First-principles data

Within r2SCAN, KNaSmNbO5 (space group P4/nmm) (at 300 K) is found to have a cubic-to-harmonic force ratio in percent at classical thermal displacements of 16, a 4ph percentage of the scattering rate of heat-carrying modes of 12 and a percent of lattice heat conduction due to interband phonon tunneling of 14.
monoclinic CaSn<sub>2</sub>SrTe<sub>4</sub> (space group P2/m) was studied in r2SCAN + SOC, where its S (undoped, τ ∝ 1/DOS, 600 K) equals 226 μV/K and its S (undoped, τ ∝ 1/DOS, 900 K) equals 191 μV/K.